Crystal	System	Theory	Remark	O(2p) character of the attached electron's orbital after anion fragmentation [%]	N(2p) character of the attached electron's orbital after anion fragmentation [%]	Root-mean-square radius of the orbital occupied by the excess electron in the dissociated anion [Å]
gaseous NH2OH	name: hydroxylamine	ωB97M-V//ωB97X-D3(BJ)	the ion is at best metastable	85	12	1.4